Computed values

## α-cristobalite SiO2(101) with 4.9 single silanols per nm², band of the O-H stretch of hydrogen-bonded OH bonded to Hf and Si (one mode per cell) at the reacting site after the step O-SiMe3* + HfCl4 → O-HfCl3* + SiMe3Cl (earlier: SiMe3(NMe2) binds at O-H and loses NMe2 as HNMe2), 1.6 nm² cell
r2SCAN+rVV10 results
remark: not checked against measurements; the product may have lower forms
infrared intensity I_⊥ (per cell, field perpendicular to the surface plane): 0.1 km/mol